Calculated properties

Calculations on PbCdSn2TeSe3 (Pmmm) with GGA-PBEsol yield a computed band gap of 0.00 eV.